Simulation summary

Compound	System	Functional	Remark	Energy of adsorption before the reaction step (negative if bound) [eV]	Product energy with respect to the separated reactants [eV]
Si(100)-(2×1) surface with every surface dimer terminated by one H per atom	etch step (*Si)2(*SiH)Si(OH) + H2O(g) → (*Si)2Si(OH)2 + *SiH2 (H2O breaking the Si-Si dimer bond), 1.18 nm² cell	ωB97M-V//r2SCAN+rVV10 with a CCSD(T) cluster correction	not checked against measurements	-0.41	-1.16